- cubic MoSnO4 (P213, #198), no spin: r2SCAN+U+rVV10 volume 15.6 Å3/atom
- orthorhombic Hf2SiN4 (Pca21, #29): r2SCAN volume 12.1 Å3/atom
- monoclinic PtNi2CuO5 (C2/m, #12): r2SCAN+U volume 10.7 Å3/atom
- BeMnAlBO6 (C2): HSE06 volume 7.9 Å3/atom